First-principles data

scandium rhenium carbide Sc5Re2C7 (space group No. 65) / r2SCAN / D(E_F) 0.18 per eV per atom
DyNiP (space group P63/mmc) / r2SCAN / D(E_F) 0.46 per eV per atom
BaSr2Al5 intermetallic (space group No. 194) / r2SCAN / D(E_F) 0.39 per eV per atom
CuSeS (space group Pmn21) / r2SCAN / D(E_F) 0.45 per eV per atom
Ni5Cu intermetallic (space group No. 65) / r2SCAN / D(E_F) 1.18 per eV per atom
barium chromium sulfide Ba3CrS5 (space group No. 193) / r²SCAN+rVV10 / D(E_F) 0.065 per eV per atom
FeRh6Ir (space group Fm-3m) / r2SCAN / D(E_F) 0.86 per eV per atom
Ca3Ni2Zn4 (space group C2/m) / r2SCAN / D(E_F) 0.59 per eV per atom